Calculated properties

According to r2SCAN, S diffusion along the coincidence interface of Rh(111) with TiN(001) (lattices matched 16:11 by surface cells, in-plane rotation 4.3°, TiN lattice strained to fit by 2.4% and -0.8%) (remark: this method missed its lab check; an idealized interface) has a migration barrier of the S_Rh–V_Rh complex in the [-101] direction of 1.18 eV, a migration barrier of the S_Rh–V_Rh complex in the [1-21] direction of 1.18 eV, a diffusion barrier of the S interstitial or interstitialcy along [-101] of 1.40 eV and a diffusion barrier of the S interstitial or interstitialcy along [1-21] of 1.40 eV.